DFT results

K4SeTe (R-3m), (11-20) surface, 5.6 Å film | PBEsol | ionization potential: 3.61 eV